Calculated properties

Calculations on crystalline Nb3TaN4 on an a-HfO2 substrate, with 2 interfacial O atoms per nm² with r2SCAN with HSE06 band edges (remark: a learned potential made the glass; doubtful) yield a Schottky barrier to the valence band of 3.542 eV.